DFT results

* Sr9Sb2Te6 (P-4m2): r2SCAN+rVV10 V/N 37.8 Å3/atom
* Ca3SbN (Cmcm): r2SCAN modulus of rigidity (G) 33 GPa, Young's modulus (Y) 82 GPa
* Sc3O4F (Cc): r2SCAN position of the hole polaron level relative to the valence band edge 2.10 eV, stabilisation energy of the self-trapped hole relative to the delocalised hole 0.72 eV
* enargite-type Cu3PS4, nickel atom occupying a copper lattice site: the study of a defect (r2SCAN, against HSE06's band edges) defect formation energy at mid-gap under the most favorable growth conditions 0.57 eV
* Heusler Ru2HfSn (Fm-3m), (110) surface: r2SCAN surface energy σ 2.19 J m-2
* Ce2ZnZr5N10 (Cm): r2SCAN net magnetization 0.00 μB/atom
* ScZr29In5CBi18 (P312): r2SCAN V/N 22.9 Å3/atom
* Zr3CoSi3 (Pnma): r2SCAN V/N 16.4 Å3/atom
* (001) PaNTe surface (P4/nmm): r2SCAN surface energy σ 0.06 J m-2
* GdIn10GaGe6Te36 (P1): r2SCAN+rVV10 (remark: the magnetic order is undecided) maximum local magnetic moment 7.03 μ_B, saturation magnetic polarisation Js 0.04 T, energy by which FM order is favored over the best competing order 0.0 meV per magnetic atom
* rock-salt SnTe (Fm-3m): r2SCAN D_calc 6.33 g cm⁻³, energy relative to the most stable decomposition products -31 meV atom⁻¹, cohesive energy (E_coh) 3.03 eV per atom [measured: density = 6.45 g/cm³ (298 K), cohesive energy = 568 kJ/mol (heats of formation)]
* titanium vanadium oxide TiV2O4 (P1): r2SCAN formation energy per atom -2.69 eV per atom
* Pd-Cu-Ag compound Pd2CuAg (P4/mmm), (103)-oriented surface: r2SCAN+rVV10 work function Φ 4.87 eV
* magnesium zinc indium sulfide Mg3ZnIn8S16 (Pm): r2SCAN+rVV10 B0 77 GPa
* Sc7As3Se (P4/nmm): r2SCAN (remark: the magnetic order is undecided) net magnetization 0.12 μB/atom
* CsSn7Se8S6 (R-3): r2SCAN+rVV10 formation energy per atom -0.56 eV per atom